First-principles data

* IrAl (space group P3m1), neutral aluminum monovacancy (VAl) (site 3 of 4), (0001)-oriented, in-plane biaxial strain of -3%, supercell size 32 atoms: DFT-PBE mean outward relaxation of the nearest neighbours around the defect -0.005 Å, largest host-atom relaxation distance 0.054 Å